Calculated properties

When a neutral O atom on P's site in adsorbate-free GaP(110) (1.25 nm² cell) is calculated with r2SCAN+rVV10 (remark: includes a rearrangement of the surface), the Bader charge of the O atom in the third atomic layer is -1.30 e and the Bader atomic charge of O in the fourth atomic layer from the surface is -1.29 e.
We ran DFT (r2SCAN) on O in an interstitial position in cubic ordered Mg0.25Zn0.75Se (P-43m) (an ordered alloy) and found that its Bader charge of the O atom in charge state +1 is -1.17 e, its Bader charge of the O atom in charge state 0 is -1.20 e and its Bader charge of the O atom in charge state -2 is -1.41 e.